[DFT (PBEsol)] NiAl (Pm-3m), randomly placed F atoms on Ni sites, 11.8 per 100 lattice sites, or 24% of the Ni sites (remark: the lattice partly rebuilt itself on relaxing): r.m.s. atomic displacement √⟨u²⟩ relative to the lattice sites = 0.51 angstrom, largest principal strain against the perfect crystal at equal volume, in any cell, uncertain by up to 2 points = 0.5 %
[DFT (PBEsol)] Rh (Fm-3m), randomly placed Cu atoms on Rh sites, 5.8 per 100 lattice sites: r.m.s. atomic displacement √⟨u²⟩ relative to the lattice sites = 0.01 angstrom, largest principal strain against the perfect crystal at equal volume, in any cell, uncertain by up to 2 points = 0.1 %
[DFT (PBEsol)] Ir (Fm-3m), randomly placed Mg atoms on Ir sites, 5.8 per 100 lattice sites: r.m.s. atomic displacement √⟨u²⟩ relative to the lattice sites = 0.02 angstrom, largest principal strain against the perfect crystal at equal volume, in any cell, uncertain by up to 2 points = 0.1 %
[DFT (PBEsol)] trinickel aluminide (Pm-3m), disorder due to antisite defects, long-range order parameter 0.74, where 1 is ordered and 0 random, begun with parallel moments: r.m.s. atomic displacement √⟨u²⟩ relative to the lattice sites = 0.08 angstrom, largest principal strain against the perfect crystal at equal volume, in any cell, uncertain by up to 2 points = 1.1 %